Simulation summary

Compound, Symmetry, Case, Functional, Remark, Theoretical E_g [eV]
ordered Cd0.25Zn0.75S0.25Te0.75, Pmm2, -, TPSSh, -, 1.7
ZrPo, P63/mmc, "(10-10)-oriented surface, 9.8 Å thick", HSE, -, 0.0
CsHgInCl6, P312, "(11-20) surface, 10.1 Å film", HISS, -, 4.9
WMo2AlN4, P3m1, "(11-20)-oriented surface, 7.4 Å thick", rev-vdW-DF2, "doubtful: a missing or small moment may come from starting with too little spin, or none", 0.0
TaWMo, Fmm2, "(100)-oriented surface, 4.8 Å thick", r²SCAN, -, 0.0
BiMnSe3, P21/m, -, MS1, -, 0.0
TiRe2S3Se3, Cm, -, HSEsol+SOC, -, 0.5
Cs2TlAs, P21/m, -, HSE, -, 0.4
YHf2Zr3N6, C2/m, "(100) surface, 6.9 Å film", HISS, -, 0.0
Sr2RuGa3, P63/mmc, -, HSE, -, 0.0
BeZn3Se4, P-43m, -, OFR2, -, 2.1
HfVS2Se2, Pm, -, r2SCAN+D3(BJ), -, 0.0
Y2PdGe, P21/m, -, HSE, -, 0.0
Y2IrNi, Fm-3m, "(110)-oriented surface, 7.1 Å thick", HSE, -, 0.0
CoPdNi2, P4/mmm, -, HSE, -, 0.0
Ba2Ag2Sn, C2/c, "(010)-oriented surface, 9.4 Å thick", GGA-PBEsol, -, 0.0